Computed values

CsZnAs [C2/m] | DFT-PBEsol | shear modulus (Hill average): 10.75 GPa | Young's modulus (Hill average): 27.59 GPa | Poisson's ratio (Hill average): 0.284 | longitudinal speed of sound in a polycrystal: 2.730 km/s | transverse speed of sound in a polycrystal: 1.500 km/s
As2Co3PSc6 [C2] | SevenNet-0 (machine-learned potential) | shear modulus (Hill average): 26.50 GPa | Young's modulus (Hill average): 73.24 GPa | highest zone-centre vibration of the computed cell: 249.8 cm⁻¹ | energy of mixing from Sc2CoAs and Sc2CoP in the Amm2 structure: 4.539 meV/atom | Poisson's ratio (Hill average): 0.382 | longitudinal speed of sound in a polycrystal: 5.254 km/s
Fe4Pd2Pt3 [Fmm2] | EAM (force field) | shear modulus (Hill average): 61.08 GPa | Young's modulus (Hill average): 167.1 GPa | highest zone-centre vibration of the computed cell: 271.7 cm⁻¹ | Poisson's ratio (Hill average): 0.368 | longitudinal speed of sound in a polycrystal: 4.504 km/s | transverse speed of sound in a polycrystal: 2.058 km/s
BaO8P2Ti [P-3] | SevenNet-l3i5 (machine-learned potential) | shear modulus (Hill average): 30.81 GPa | Young's modulus (Hill average): 73.87 GPa | elastic constant C11: 89.92 GPa | elastic constant C12: -1.40 GPa | elastic constant C13: 29.72 GPa | elastic constant C33: 74.08 GPa
ScFeCo2Sb2 [Pmn21] | MACE-MPA-0 (machine-learned potential) | shear modulus (Hill average): 45.48 GPa | Young's modulus (Hill average): 120.8 GPa | Poisson's ratio (Hill average): 0.329 | longitudinal speed of sound in a polycrystal: 4.969 km/s | transverse speed of sound in a polycrystal: 2.511 km/s | elastic Debye temperature: 321.4 K
AgAl3Ni2 [P4/mmm] | MACE-MPA-0 (machine-learned potential) | shear modulus (Hill average): 48.43 GPa | Young's modulus (Hill average): 128.7 GPa | elastic constant C11: 185.6 GPa | elastic constant C12: 101.6 GPa | elastic constant C13: 101.5 GPa | elastic constant C33: 154.4 GPa
Co3Ni2Pd5 [P3m1] | MACE-MPA-0 (machine-learned potential) | shear modulus (Hill average): 64.29 GPa | Young's modulus (Hill average): 170.9 GPa | elastic constant C11: 268.3 GPa | elastic constant C12: 141.3 GPa | elastic constant C13: 98.83 GPa | elastic constant C33: 288.9 GPa
Ga4Mo2Zr [I4/mmm] | PET-OMat-S (machine-learned potential) | shear modulus (Hill average): 85.80 GPa | Young's modulus (Hill average): 214.4 GPa | elastic constant C11: 247.8 GPa | elastic constant C12: 116.0 GPa | elastic constant C13: 64.95 GPa | elastic constant C33: 295.7 GPa
BaCa2Zn11 [Immm] | SevenNet-0 (machine-learned potential) | shear modulus (Hill average): 8.18 GPa | Young's modulus (Hill average): 23.16 GPa | highest zone-centre vibration of the computed cell: 179.9 cm⁻¹ | Poisson's ratio (Hill average): 0.416 | longitudinal speed of sound in a polycrystal: 3.192 km/s | transverse speed of sound in a polycrystal: 1.211 km/s
F6GeLiRb [P312] | DFT-PBEsol | shear modulus (Hill average): 13.41 GPa | Young's modulus (Hill average): 34.68 GPa | elastic constant C11: 49.10 GPa | elastic constant C12: 20.03 GPa | elastic constant C13: 17.15 GPa
C4GeSi2Sn [I-4] | DFT-r2SCAN | shear modulus (Hill average): 156.8 GPa | Young's modulus (Hill average): 369.9 GPa | elastic constant C11: 338.5 GPa | elastic constant C12: 117.4 GPa | elastic constant C13: 121.1 GPa | elastic constant C33: 332.3 GPa
Cu6FePd5 [Immm] | EAM (force field) | shear modulus (Hill average): 37.87 GPa | Young's modulus (Hill average): 104.3 GPa | Poisson's ratio (Hill average): 0.377 | longitudinal speed of sound in a polycrystal: 4.347 km/s | transverse speed of sound in a polycrystal: 1.931 km/s | elastic Debye temperature: 274.4 K
HfS2Se2Ti [P2/m] | HSE06+D3(BJ) | shear modulus (Hill average): 35.50 GPa | Young's modulus (Hill average): 84.87 GPa | Poisson's ratio (Hill average): 0.195
Sr3Mg2As4 [C2/m] | PET-OMat-S (machine-learned potential) | shear modulus (Hill average): 26.24 GPa | Young's modulus (Hill average): 64.89 GPa | highest zone-centre vibration of the computed cell: 272.2 cm⁻¹ | Poisson's ratio (Hill average): 0.236 | longitudinal speed of sound in a polycrystal: 4.265 km/s | transverse speed of sound in a polycrystal: 2.505 km/s
AlCu4Zn [C2/m] | MACE-MPA-0 (machine-learned potential) | shear modulus (Hill average): 40.80 GPa | Young's modulus (Hill average): 110.3 GPa | Poisson's ratio (Hill average): 0.352 | longitudinal speed of sound in a polycrystal: 4.860 km/s | transverse speed of sound in a polycrystal: 2.321 km/s | elastic Debye temperature: 333.4 K
AlF6NaTl2 [Fm-3m] | PET-MAD-S 1.6 (machine-learned potential) | shear modulus (Hill average): 21.97 GPa | Young's modulus (Hill average): 57.74 GPa | elastic constant C11: 82.00 GPa | elastic constant C12: 36.80 GPa | elastic constant C44: 21.55 GPa | Poisson's ratio (Hill average): 0.315
Pb3SeSn2Te4 [I4/mmm] | DFT (LDA) | shear modulus (Hill average): 30.02 GPa | Young's modulus (Hill average): 75.07 GPa | elastic constant C11: 88.70 GPa | elastic constant C12: 54.99 GPa | elastic constant C13: 6.31 GPa | elastic constant C33: 138.3 GPa
AgBiNi5Pd [Amm2] | PET-OMat-S (machine-learned potential) | shear modulus (Hill average): 45.75 GPa | Young's modulus (Hill average): 124.4 GPa | energy of mixing from Pd6AgBi and Ni6AgBi in the P4/mmm structure: 17.90 meV/atom | Poisson's ratio (Hill average): 0.360 | longitudinal speed of sound in a polycrystal: 4.401 km/s | transverse speed of sound in a polycrystal: 2.059 km/s
Ge2LaMn6Sn4 [P6/mmm] | DFT-r2SCAN (remark: doubtful) | shear modulus (Hill average): 44.33 GPa | Young's modulus (Hill average): 105.1 GPa | elastic constant C11: 97.99 GPa | elastic constant C12: 18.61 GPa | elastic constant C13: 30.09 GPa | elastic constant C33: 165.6 GPa
Hf3SnO8 [P-43m] | DFT-PBEsol | shear modulus (Hill average): 61.05 GPa | Young's modulus (Hill average): 168.7 GPa | elastic constant C44: 35.94 GPa | Poisson's ratio (Hill average): 0.382 | longitudinal speed of sound in a polycrystal: 5.689 km/s | elastic Debye temperature: 376.4 K
K2InCl3 [Immm] | DFT-PBEsol | shear modulus (Hill average): 8.56 GPa | Young's modulus (Hill average): 22.48 GPa | Poisson's ratio (Hill average): 0.314 | longitudinal speed of sound in a polycrystal: 3.412 km/s | transverse speed of sound in a polycrystal: 1.778 km/s | elastic Debye temperature: 189.4 K
AlMg2NaS2Se2 [Fmm2] | WC | shear modulus (Hill average): 11.39 GPa | Young's modulus (Hill average): 30.89 GPa | highest zone-centre vibration of the computed cell: 441.0 cm⁻¹ | energy of mixing from NaMg2AlS4 and NaMg2AlSe4 in the I-42m structure: 4.298 meV/atom | Poisson's ratio (Hill average): 0.356 | longitudinal speed of sound in a polycrystal: 4.331 km/s
Be3Te4Zn [P-43m] | DFT-PBEsol | shear modulus (Hill average): 35.00 GPa | Young's modulus (Hill average): 87.41 GPa | elastic constant C11: 91.20 GPa | elastic constant C12: 41.32 GPa | elastic constant C44: 43.92 GPa | Poisson's ratio (Hill average): 0.249
fluorite-type neptunium dihydride | MACE-MPA-0 (machine-learned potential) (remark: not the ground state) | shear modulus (Hill average): 14.78 GPa | Young's modulus (Hill average): 40.75 GPa | elastic constant C11: 67.85 GPa | elastic constant C12: 49.90 GPa | elastic constant C44: 20.64 GPa | Poisson's ratio (Hill average): 0.379